DFT results

Calculations on triclinic Ba2WN3 in #2 with r²SCAN yield a m_e* at 10° from [011] of 0.63 mₑ, an electron eff. mass (28° off the (100) normal) of 0.70 mₑ and a m_e* at 16° from [1−11] of 0.81 mₑ. With r2SCAN+U, we obtain for orthorhombic CoCrO4 in #63 a conduction-band effective mass along b of 1.8 mₑ, an electron effective mass along c of 3.0 mₑ and an a-axis electron effective mass of 8.7 mₑ.